Calculated properties

Ta3WMo2 (P4/mmm) by r2SCAN => L* 76, CIELAB a* 3, CIELAB yellow-blue coordinate b* 1, C* (CIELAB color) 4
Sc6Rh2Al (Immm) by r2SCAN => L* 78, CIELAB a* 1, CIELAB yellow-blue coordinate b* 5, C* (CIELAB color) 5
Ba3Pt2Zn2As4 (P-3m1, #164) by r2SCAN+rVV10 => L* 65, CIELAB a* 3, CIELAB yellow-blue coordinate b* 5, C* (CIELAB color) 6
Ca2IrPt3Ga4 (P-4m2, #115) by r2SCAN => L* 83, CIELAB a* -2, CIELAB yellow-blue coordinate b* 4, C* (CIELAB color) 5
La2Pd3Si2 (C2/m, #12) by r2SCAN => L* 75, CIELAB a* 5, CIELAB yellow-blue coordinate b* 1, C* (CIELAB color) 5
TiNi9In2 (P4/mmm, #123) by r2SCAN => L* 84, CIELAB a* 2, CIELAB yellow-blue coordinate b* 3, C* (CIELAB color) 4
Ti3PdC (Imma, #74) by r2SCAN => L* 74, CIELAB a* 4, CIELAB yellow-blue coordinate b* -2, C* (CIELAB color) 4
Y3RuIn3Ge2 (P-62m, #189) by r2SCAN => L* 74, CIELAB a* 2, CIELAB yellow-blue coordinate b* -8, C* (CIELAB color) 8
TiPdBi (I4/mmm, #139) by r2SCAN => L* 75, CIELAB a* 0.00, CIELAB yellow-blue coordinate b* 2, C* (CIELAB color) 2
NaIrIn5 (P4/mmm, #123) by r2SCAN => L* 85, CIELAB a* 0.00, CIELAB yellow-blue coordinate b* 1, C* (CIELAB color) 1
SrMg2Cu2Ge2 (R-3m) by r2SCAN => L* 72, CIELAB a* 1, CIELAB yellow-blue coordinate b* -2, C* (CIELAB color) 3
ZrIr6Al5 (Cmmm) by r2SCAN => L* 74, CIELAB a* 3, CIELAB yellow-blue coordinate b* 4, C* (CIELAB color) 5